Calculated properties

compound & system & functional & remark & Gibbs energy of activation at 25 °C taken as the largest increase from the reactants or any preceding minimum [kJ mol⁻¹] & common logarithm of the transition-state theory (TST) rate per bond per second in 1 molar etchant at 25 °C \\
\hline
aqueous oxidation of the Si-Si bond of SiH2(OH)-SiH2PH2 (a cluster model of phosphorus-doped silicon) by HO2⁻ & 1 M etchant, +3 explicit H2O, multi-step oxidation & r2SCAN-D4/SMD//B3LYP-D4 & this method missed its lab check & 37.0 & 6.3 \\
aqueous cleavage of the Ga-O bond of Ga(OH)2(H2O)-OIn(OH)2(H2O) (a cluster model of an oxide of In, Ga, Zn or Sn, such as IGZO or ITO) by F⁻ & with 3 extra explicit water molecules and 1 M etchant, route where the new group first attaches to the metal & LC-ωPBE-D3(BJ)/SMD//B3LYP-D4 & this method missed its lab check; the metal has fewer neighbors than in many solids, so may react far more easily than its film; the metal may hold too few waters; ωB97M-V's barriers on metals are below measured ones; forms with a further bridge, which can be much lower, were left out & 29.9 & 7.6 \\
HF-assisted hydrolysis of the Si–N bond in the silicon nitride cluster model Si(OH)$_3$-NH$_2$ in aqueous solution & with 3 extra explicit water molecules and 1 M etchant, via an associative route & ωB97M-V/SMD//B3LYP-D4 & this method missed its lab check; another path, with a much lower barrier, may be taken instead; ωB97M-V's Si-N barriers are far below those from measured etch rates & 13.5 & 10.4 \\
Ge–Ge bond rupture on HF$_2$⁻ attack in aqueous medium (germanium represented by the cluster Ge(GeH$_3$)$_2$(OH)–GeH$_3$) & 3 extra explicit H2O, [etchant] = 1 M, direct route, no adduct & r2SCAN-D4/SMD//B3LYP-D4 & this method missed its lab check; ωB97M-V's barriers for Ge and SiGe are far above those from measured etch rates & 116.2 & -7.6 \\